Computed values

When SnZn<sub>2</sub>O<sub>3</sub> (space group Cmc2<sub>1</sub>, no. 36) is calculated with HSE06@PBE, the calculated minimum direct band gap is 3.181 eV.
When InGaSeTe (space group R3m, no. 160) is calculated with hybrid DFT (HSE06), the calculated minimum direct band gap is 1.176 eV.